First-principles data

crystal, space group, method, formation energy [eV per atom]
monoclinic BaCaGeS4, P21/m, GGA-PBEsol, -1.46